DFT results

According to r2SCAN, a-ITO (Sn:In = 72:28) (remark: a learned potential made the glass) has a static dielectric constant of 16.3.